| Crystal | Space group | System | Theory | Result |
|---|---|---|---|---|
| AgCuY | Cmcm, orthorhombic | - | r2SCAN | formation energy -0.25 eV/atom |
| Cd3Mg2S3Te2 | R3m, rhombohedral | - | HSE06 | lattice constant a 4.300 Å; lattice constant c 52.96 Å; density 4.331 g/cm³; mean distance to the nearest neighbour 2.572 Å; shortest distance from S to its first shell of neighbours 2.447 Å; longest distance from S to its first shell of neighbours 2.598 Å |
| GaAl3Sb2As2 | Pmm2 | - | r2SCAN+D4 | electron effective mass 0.14 m_e |
| wurtzite CdS | P63mc, hexagonal | -2% uniaxial strain along [0001] | LDA | energy relative to the unstrained cell 2.092 meV/atom; uniaxial stress, positive in tension -1.343 GPa |